{"formula": "tetragonal AcRhSi3", "sg": "I4mm", "case": "(101)-oriented surface", "xc": "r2SCAN", "surface energy [J/m2]": 1.40}
{"formula": "ZrOs2", "sg": "P63/mmc", "case": "(0001) surface", "xc": "PBE", "surface energy [J/m2]": 2.73}
{"formula": "orthorhombic Cu2CdI4", "sg": "I222", "case": "(001)-oriented surface", "xc": "optB86b-vdW", "surface energy [J/m2]": 0.12}
{"formula": "tetragonal Bi2O2Te", "sg": "I4/mmm", "case": "(116)-oriented surface", "xc": "r2SCAN+rVV10", "surface energy [J/m2]": 0.60}
{"formula": "marcasite-type NiSb2", "case": "(010)-oriented surface, NSP calculation", "xc": "r2SCAN", "surface energy [J/m2]": 0.85}
{"formula": "orthorhombic WFeP", "sg": "Pnma", "case": "(112)-oriented surface", "xc": "r2SCAN", "surface energy [J/m2]": 1.69}
{"formula": "Heusler LiIrGa2", "case": "(331)-oriented surface", "xc": "PBE", "surface energy [J/m2]": 0.93}
{"formula": "monoclinic Sr2CuNiN2", "sg": "P2_1/m", "case": "(100)-oriented surface", "xc": "r2SCAN", "surface energy [J/m2]": 0.67}
{"formula": "gamma-Ge3N4", "sg": "Fd-3m", "case": "(100) surface", "xc": "r2SCAN+rVV10", "surface energy [J/m2]": 2.20}
{"formula": "cubic CaPdBi", "sg": "F-43m", "case": "(311)-oriented surface", "xc": "r2SCAN+rVV10", "surface energy [J/m2]": 1.03}
{"formula": "hexagonal HfS2", "sg": "P6_3/mmc", "case": "(0001)-oriented surface", "xc": "r2SCAN+rVV10", "surface energy [J/m2]": 0.14}
{"formula": "tetragonal K2Au", "sg": "I4/mcm", "case": "(110)-oriented surface", "xc": "PBE", "remark": "perhaps lowered by a distortion", "surface energy [J/m2]": 0.15}
{"formula": "tetragonal TbBe2Si2", "sg": "I4/mmm", "case": "(103)-oriented surface", "xc": "r2SCAN", "surface energy [J/m2]": 0.79}
{"formula": "RbLaPt4", "sg": "Pmma", "case": "(001) surface, another cut", "xc": "r2SCAN+rVV10", "surface energy [J/m2]": 1.04}
{"formula": "CsSiHSe", "sg": "C2/m", "case": "(001) surface", "xc": "r2SCAN+rVV10", "surface energy [J/m2]": 0.33}
{"formula": "BiBrCl6", "sg": "C2", "case": "(111) surface", "xc": "vdW-DF3-opt2", "surface energy [J/m2]": 0.15}
{"formula": "HfAs2", "sg": "Pnma", "case": "(102) surface", "xc": "r2SCAN", "surface energy [J/m2]": 1.09}
{"formula": "cubic KRaAs", "sg": "F-43m", "case": "(211)-oriented surface", "xc": "r2SCAN+rVV10", "remark": "may be polar", "surface energy [J/m2]": 0.56}
{"formula": "CaScPd2", "sg": "Fm-3m", "case": "(111) surface", "xc": "PBE", "surface energy [J/m2]": 0.96}
{"formula": "cubic CaPt3O4", "sg": "Pm-3n", "case": "(211)-oriented surface, alternative termination", "xc": "r2SCAN+rVV10", "surface energy [J/m2]": 1.98}
{"formula": "tetragonal Mg4PdPt4", "sg": "I4/mmm", "case": "(107)-oriented surface", "xc": "r2SCAN", "surface energy [J/m2]": 1.45}
{"formula": "tetragonal CsScRh5As2", "sg": "P4/mmm", "case": "(001)-oriented surface, alternative termination", "xc": "PBE", "surface energy [J/m2]": 0.48}
{"formula": "trigonal Sr2Ir", "sg": "P-3m1", "case": "(0001)-oriented surface", "xc": "PBE", "surface energy [J/m2]": 0.13}
{"formula": "YNiC2", "sg": "Amm2", "case": "(111) surface, no spin", "xc": "r2SCAN", "surface energy [J/m2]": 1.50}